Calculated properties

| crystal | symmetry | case | theory | remark | result |
|---|---|---|---|---|---|
| pyroxene-type BiGaO₃ (001) | - | 5.0 Å thick film | HSE | - | average nearest-neighbor distance ⟨d_NN⟩ 2.028 angstrom; slab thickness between the outermost nuclei 2.985 angstrom; shortest interatomic distance d_min 1.917 angstrom |
| Hf₂ZrTiAsS₇ | P1 | mid pair | rVV10 | doubtful | binding energy E_b of the defect pair (negative for attraction) -0.132 eV |
| MnCo3 | R-3m | (0001) surface, 15.8 Å film | GGA-PBEsol | doubtful: the cells may be in different spin or electronic states, so their differences needn't come from the stated change | total magnetic moment per atom 0.63 Bohr magnetons per atom |
| Ti₂Cu | Fmmm | - | r2SCAN-L | - | theoretical E_g 0.00 eV |
| TiIr6Rh | Fm-3m | Co substituting for Rh, 1 in 4 | HSE | doubtful | net spin magnetisation per cell 0.582 μB |
| Cu2PtNiAl4 | P4/mmm | - | GGA-PBEsol | - | mean density of states in a window of roughly ±0.4 eV centred on E_F 0.235 states/eV per atom; Voigt–Reuss–Hill shear modulus 56.89 GPa; isotropic Young's modulus in the Voigt–Reuss–Hill (VRH) scheme 152.8 GPa; elastic stiffness constant C11 195.7 GPa; elastic stiffness constant C12 145.3 GPa; elastic stiffness constant C13 147.9 GPa |
| MgCd₅HgTe₇ | P1 | neutral magnesium antisite on the cadmium site (site 2 of 5), vs. pure elements, 28 atoms/cell | optB88-vdW | doubtful: it includes the strain energy of another functional's geometry | formation enthalpy -1.08 eV |
| Mg₃PtAu₂ (101) | P4/mmm | 6.0 Å thick film | r²SCAN | - | surface energy σ 1.22 J m⁻² |
| Nb6Mn3O11 | P-3m1 | neutral Nb interstitial, 40-atom cell, from the pure elements | GGA-PBEsol | not the ground state | formation enthalpy 1.95 eV |
| Hf₄BiAsP₂ (112̄0) | P6̄m2 | 7.5 Å thick film | HSE | doubtful: it includes the strain energy of another functional's geometry | surface energy σ 1.65 J m⁻² |
| YMn3Al2Ga2O12 | C2/m | - | SevenNet-0 (machine-learned potential) | not the ground state | Voigt–Reuss–Hill shear modulus 95.17 GPa; isotropic Young's modulus in the Voigt–Reuss–Hill (VRH) scheme 243.0 GPa; largest normal-mode wavenumber at the simulation cell's Brillouin-zone center 612.3 cm⁻¹; alloy formation enthalpy from the Im3̄ parent compounds YMn₃Al₄O₁₂ and YMn₃Ga₄O₁₂ 1.794 meV/atom; ν_VRH 0.277; longitudinal sound velocity v_l (polycrystalline) 7.597 km s⁻¹ |
| HfZr₂TiN₄ | P4mm | tungsten incorporated on the zirconium sublattice (site 1 of 2), 1 of 8 replaced | HSE | - | mean density of states in a window of roughly ±0.4 eV centred on E_F 0.284 states/eV per atom |
| D022 NbAl3 | I4/mmm | Pd substituting for Nb, 1 in 9 | GGA-PBEsol | - | substitution energy 0.73 eV |
| Mg₄Pt₂Ag | R3̄m | nickel incorporated on the silver sublattice, 1 of 4 replaced | HSE | doubtful: it includes the strain energy of another functional's geometry | substitution energy 0.34 eV |
| K2PtCl6-type Rb₂TiCl₆ | - | - | vdW-DF | - | K_0 15 GPa |
| NpB12 | Fm-3m | (001) surface, 3.7 Å film | LDA | - | total magnetic moment per atom 0.28 Bohr magnetons per atom |